DFT results

CCSD(T)//ωB97X-D3(BJ) gives the gas-phase dissociative electron attachment e⁻ + PbMe → Pb⁻ + CH3 (remark: not checked against measurements) an E_th (thermochemical, 0 K) of 1.04 eV. DFT-LDA gives Ruddlesden-Popper Sr5Ti4O13 ((001) film at +1% biaxial strain, space group Cmc21, the ideal Ruddlesden-Popper cell's axes a ≤ b) (remark: not checked against measurements; its symmetry isn't settled) a unit-cell dimension a of 3.886 Å, a lattice constant b of 3.886 Å, a lattice parameter c of 35.214 Å, a formula unit volume V_fu of 265.93 Å^3 and an average inter-octahedral bond angle at the shared anions of 173.3 deg. RPBE//rev-vdW-DF2 gives the reaction cyclo[CH2CH2CH2CHCHCH]* → chd* + H* on N/Ti-terminated TiN(100) (chd: 1,3-cyclohexadiene) an activation barrier relative to the adsorbed reactant of 1.26 eV. r²SCAN+rVV10 predicts that a zero-bias junction of w-AlN(0001) with Ta-terminated TaC(111) on both sides (monodomain film of 8 cation layers, rocksalt TaC electrodes strained to the film lattice, sharp interfaces, layer index increasing along P) (remark: not checked against measurements) has an average Bader charge of the cations in cation plane 1 of 2.40 e, an average Bader charge of the cations in cation plane 2 of 2.40 e, an average Bader charge of the cations in cation plane 3 of 2.40 e, an average Bader charge of the cations in cation plane 4 of 2.40 e, an average Bader charge of the cations in cation plane 5 of 2.40 e and an average Bader charge of the cations in cation plane 6 of 2.40 e.